DFT results

r²SCAN gives a neutral N vacancy in Nb5N6 in P63/mcm (N-rich) an E_form of 2.7 eV.

r²SCAN predicts that a neutral O vacancy in IrO2 in P42/mnm (O-rich) has an E_form of 3.7 eV.

r2SCAN+U predicts that a neutral vacancy on the nickel sublattice in rhombohedral GeNiO₃ in R3̄, rhombohedral (Ni-rich chemical potentials) has an E_form of 5.4 eV.

r²SCAN gives a neutral vacancy on the oxygen sublattice in orthorhombic Li₂NiO₄Si in Pmn2₁, orthorhombic (O-rich chemical potentials) an E_form of 5.4 eV.

r²SCAN gives a neutral O vacancy in clinopyroxene CaZnGe2O6 in C2/c (O-rich) an E_form of 3.4 eV.

r²SCAN predicts that a neutral vacancy on the nitrogen sublattice in rhombohedral CaNSr in R3m, rhombohedral (N-rich chemical potentials) has an E_form of 2.5 eV.

r²SCAN predicts that a neutral vacancy on the bismuth sublattice in monoclinic BiScSe₃ in P2₁/m, monoclinic (Bi-rich chemical potentials) has an E_form of 2.4 eV.

r²SCAN gives a neutral vacancy on the zinc sublattice in hexagonal Hf₃N₂Zn in P6₃/mmc, hexagonal (Zn-rich chemical potentials) an E_form of 2.2 eV.

r2SCAN+rVV10 predicts that a neutral vacancy on the tellurium sublattice in orthorhombic GaTeY₂ in Cmcm, orthorhombic (Te-rich chemical potentials) has an E_form of 4.0 eV.

r²SCAN gives a neutral vacancy on the oxygen sublattice in cubic Ni₂O₄Ti in Fd3̄m, cubic (O-rich chemical potentials) an E_form of 5.3 eV.

r²SCAN predicts that a neutral vacancy on the oxygen sublattice in tetragonal NbO₄Ru in I4₁md, tetragonal (O-rich chemical potentials) has an E_form of 4.3 eV.

r²SCAN predicts that a neutral Al vacancy in Zr3Al2N in P4132 (Al-rich) has an E_form of 3.1 eV.